m-phase ZrO₂ (P21/c) with a tin content of 6.25% of all cations, lattice-matched to the polar phase's (111) plane under +2% biaxial strain, own minimum-energy orientation, cation disorder from a single Zr₃₀Sn₂O₆₄ SQS; r2SCAN+rVV10 (remark: not checked against measurements); energy relative to the polar Pca21 film: -5.7 meV per formula unit
vacant O site near the boundary between HfO₂ and GaN(0001), 4.7 Å into amorphous HfO₂ from interface 2 (N face, (0001̄), of GaN), site bonded to 3 Hf, EF at the GaN VBM, relative to O₂ molecules; HSE06 (remark: one site in one model; not converged with the cell's size; a lower structure may be missing; not checked against measurements); formation energy (charge +2): -0.69 eV
amorphous indium gallium zinc oxide with an atomic ratio of In:Ga:Zn = 2:3:1, Ga atom (bonded to 4 O; 3.66 Å from the defect) at interstitial H (charge -1; as H on metal; nearest metals Ga at 1.5 Å, Ga at 2.5 Å, Ga at 2.7 Å, In at 2.9 Å and In at 3.2 Å); HSE06 on r2SCAN geometries (remark: such values missed their lab check; a learned potential made the glass; usually not the lowest form at this charge); quadrupole coupling C_Q of ⁷¹Ga: -20.8 MHz
V-doped 2H-MoTe₂ (P63/mmc) with 3.12% of Mo sites substituted (4.1×10²⁰ cm⁻³), layered bulk crystal, periodically repeated neutral dopants, lattice parameters fixed at the undoped r2SCAN+rVV10 values; r2SCAN+rVV10 (remark: not checked against measurements; rough, as the carriers share unlike valleys); mean linear lattice strain if the cell were freed: -0.081 %; lattice strain along c if the cell were freed: -0.490 %; lattice strain perpendicular to c if the cell were freed: 0.123 %; linear lattice strain per dopant density: -2.01 Å³; theoretical change in the band gap from the dopants' lattice strain alone: -0.029 eV
polar orthorhombic (Pca21) HfO₂ with Sc on 6.25% of the cation sites and W on 3.12% of the cation sites, no applied stress, Hf₂₉Sc₂WO₆₄ quasirandom supercell (one configuration), homogeneous reversal via polar-spacer layer interchange; LDA (remark: not checked against measurements; another path to the same state is lower); switching barrier: 123.1 meV per formula unit
bare θ-TaN(0001), ending in Ta, F atom (in F4Mo; bonded to Mo; one of 2 alike) of reacted MoF6 (split into F4Mo (on Ta) and 2 × F (on Ta)), θ = 1.12 nm⁻²; RPBE ΔSCF on r2SCAN+rVV10 geometries (remark: its lab check passed, but had no case like this; the surface is metastable, as it has a lower form; other products may be lower); core-level F 1s binding energy (from the Fermi level, calibrated to one measured line): 683.98 eV
nickel monosilicide (No. 62), free-standing (100) nanofilm (thickness 1.28 nm), 20 atomic layers thick, terminated on each side by Si 0.87 Å above the next Ni plane before relaxation, ordered top-side O adsorption at 5.4×10¹⁴ atoms/cm², [001] transport at 300 K; RPBE on rescaled r2SCAN geometries (remark: not checked against measurements); ballistic conductance per width (Fermi level shifted by -0.2 eV): 5.32 G₀/nm; ballistic conductance per width (Fermi level shifted by -0.1 eV): 5.08 G₀/nm; ballistic conductance per width (Fermi level shifted by +0.1 eV): 4.81 G₀/nm; ballistic conductance per width (Fermi level shifted by +0.2 eV): 5.04 G₀/nm
ordered Hf₀.₅Zr₀.₅O₂ (No. 7), Ga–C complex (GaHf–CO), ordered alloy, ground-state structure in each charge state; HSE06 (remark: its two charges lie on unlike sites or axes; not checked against measurements); transition level above the valence band top at a hydrostatic volume change of -1.5% (+3/+1): 3.009 eV; transition level above the valence band top at a hydrostatic volume change of +1.5% (+3/+1): 3.099 eV; transition level above the valence band top at -2% biaxial strain in the (001) plane (+3/+1): 2.757 eV; transition level above the valence band top at +2% biaxial strain in the (001) plane (+3/+1): 3.305 eV; transition level above the valence band top at -1% strain under uniaxial stress along [100] (+3/+1): 2.967 eV; transition level above the valence band top at +1% strain under uniaxial stress along [100] (+3/+1): 3.137 eV